formula & system & functional & remark & mean zero-frequency dielectric permittivity ε(0) & static dielectric constant ε$_{s}$ normal to the film plane & static relative permittivity along the a axis & b-axis static dielectric constant & ε$_{c}$(0) \\
\hline
RP-structured Ba$_{3}$Zr$_{2}$O$_{7}$ & (001) film at -2% biaxial strain, space group Ccce, the ideal Ruddlesden-Popper cell's axes a ≤ b, single domain at 0 K and fixed strain & LDA & not checked against measurements & 32.6 & 24.8 & 36.5 & 36.5 & 24.8 \\